| crystal | space group | system | expt. | method | remark | result |
|---|---|---|---|---|---|---|
| TaBa5N4F2 | Cm | N-site P (4-fold site), 1 in 12 | - | BEEF-vdW | doubtful: it includes the strain energy of another functional's geometry | ΔE_sub 0.1 eV |
| Cu2O3(010) surface | Fdd2 | 5.9 Å film | - | DFT-r2SCAN | - | ionization potential 7.0 eV |
| ZrLaTe3(100) surface | C2/m | 12.6 Å film | - | N12 | - | average DOS within approximately ±0.2 eV of the Fermi level 0.702 states/eV per atom |
| ZrHf3Se6Te2 | Cm | 2D sheet, 1 layer | - | r²SCAN+D3(BJ) | - | ⟨dNN⟩ 2.701 Å; vertical distance between the top and bottom atoms 3.469 Å; length of lattice vector a 3.824 Å; lattice parameter b 13.24 Å |
| Mo5Sc | Cmmm | - | - | DFT-PBEsol | - | volume per atom 16 Å^3/atom |
| ZrPd5In4 | P4/mmm | (101) surface, 6.5 Å film | - | DFT-PBEsol | - | ⟨dNN⟩ 2.700 Å; vertical distance between the film's topmost and bottommost nuclei 5.541 Å; closest atom–atom distance 2.657 Å |
| Sc4InAlN6 | P3m1 | Hg substituting for In, 1 in 4 | - | DFT-r2SCAN | doubtful | net spin magnetic moment per cell 0.334 μB; maximum local spin moment 0.040 μB |
| Si3C | Cmcm | neutral O interstitial defect, 32-atom cell | - | DFT-r2SCAN | - | largest host-atom relaxation distance 0.352 Å |
| Sn3AgNi3 | Cm | - | - | DFT-PBEsol | - | bulk modulus B 116 GPa |
| GaCo2Fe | Fm-3m | Co-site Sn, 1 in 16 | - | MACE-MPA-0 (machine-learned potential) | - | ΔE_sub 2.6 eV |
| Al2In2PSb2As | Cmm2 | - | - | MACE-MPA-0 (machine-learned potential) | - | longitudinal wave speed cL in a polycrystal 4.373 km s⁻¹; vt (polycrystal) 2.292 km s⁻¹; Debye temperature derived from elastic moduli 249.9 K |
| Hf3RhPd2Al3 | P-62m | - | - | DFT-PBEsol | - | average DOS within approximately ±0.2 eV of the Fermi level 0.586 states/eV per atom; elastic stiffness c11 216.0 GPa; elastic stiffness c12 109.2 GPa; elastic stiffness c13 159.8 GPa; elastic stiffness c33 139.3 GPa; elastic stiffness c44 89.20 GPa |
| Hf2Co3Al | P63/mmc | (10-10) surface, 4.3 Å film | - | DFT-r2SCAN | - | calculated Eg 0.0 eV |
| Zn8InGa3Mg4 | P-1 | - | - | DFT-PBEsol | - | volume per atom 17 Å^3/atom |
| Ru3NbTaCa | I4/mmm | - | - | SevenNet-l3i5 (machine-learned potential) | - | vt (polycrystal) 2.080 km s⁻¹; Debye temperature derived from elastic moduli 268.9 K |
| SnBaO3(11-20) surface | R-3 | 11.4 Å film | SnBaO3 (Pm-3m): electron affinity = 3.91 eV | DFT-PBEsol | - | electron affinity (EA) 3.1 eV |
| Hf3S3Se2Te | - | 2D sheet | - | SCAN+rVV10 | - | ionization potential 5.8 eV |
| Zr2Sc2N3 | C2/m | - | - | SevenNet-0 (machine-learned potential) | - | Hill shear modulus 73.71 GPa; modulus of elasticity (Hill average) 194.8 GPa; Voigt-Reuss-Hill Poisson ratio ν_VRH 0.321; longitudinal wave speed cL in a polycrystal 7.127 km s⁻¹; vt (polycrystal) 3.659 km s⁻¹; Debye temperature derived from elastic moduli 511.8 K |
| Zn3PdSr4 | Pmm2 | neutral Zn interstitial, 32-atom cell, from the pure elements | - | rMS-RPBEl | doubtful: it includes the strain energy of another functional's geometry | formation energy 0.9 eV |
| CaRbF3 | P4/mbm | - | CaRbF3 (cubic perovskite, Pm-3m): shear modulus = 27.28 GPa (298 K, Hill average of measured single-crystal elastic constants, ultrasonic pulse) | PET-MAD-S 1.6 (machine-learned potential) | - | Hill shear modulus 27.46 GPa; modulus of elasticity (Hill average) 70.23 GPa; elastic stiffness c11 80.03 GPa; elastic stiffness c12 41.05 GPa; elastic stiffness c13 29.58 GPa; elastic stiffness c33 118.2 GPa |
| MoLuRa2O6 | Fm-3m | neutral Lu antisite on the Ra site, 40-atom cell | - | r²SCAN+SOC | - | average DOS within approximately ±0.4 eV of the Fermi level 0.473 states/eV per atom |
| Zn2Cu3Ta | P4/mmm | neutral Cu antisite on the Ta site, 24-atom cell, from the pure elements | - | DFT-HSE06 | doubtful: it includes the strain energy of another functional's geometry | formation energy 0.8 eV |
| GaIn4As3Sb2(11-20) surface | R3m | 6.6 Å film | - | DFT-HSE06 | - | ionization potential 5.2 eV |
| AlIn2As3(010) surface | Imm2 | 6.3 Å film | - | DFT (LDA) | doubtful: it includes the strain energy of another functional's geometry | E_surf 0.7 J/m^2 |